Calculated properties

At the r2SCAN+U level, Li6BaHf2Ti6O20 (R-3) shows a shear modulus of 38 GPa and a Young's modulus of 100 GPa.

At the r2SCAN level, Mn2Fe3 (C2/c) shows a volume of 13.3 Å³/atom.

According to r2SCAN, Ca4NiAu3 (Cm) has a density of 6.88 g/cm³, an energy above competing phases of 45 meV/atom, a cohesive energy of 3.55 eV/atom and a states at Fermi level of 0.43 per eV per atom.

According to r2SCAN, Lu2W2O9 (Cmc21) has a density of 8.70 g/cm³, an energy above competing phases of 57 meV/atom and a cohesive energy of 6.79 eV/atom.